Computed values

Compound & Case & Theory & Bond-breaking Mo···O distance [angstrom] & Mayer bond order for the Mo-O bond being cleaved & Bond-breaking Si···H distance [angstrom] & Mayer bond order for the Si-H bond being cleaved & Distance between the Mo and H atoms of the bond being made [angstrom] & MBO of the forming Mo–H bond \\
\hline
transition state of the gas-phase ligand exchange MoO2(acac)2 + SiH(CH3)3 → MoH(O)2(acac) + Si(CH3)3(OC(CH3)(CHC(CH3)(O))) & singlet path; acac: acetylacetonate & ωB97X-D3(BJ) & 2.12 & 0.48 & 1.62 & 0.43 & 1.82 & 0.47 \\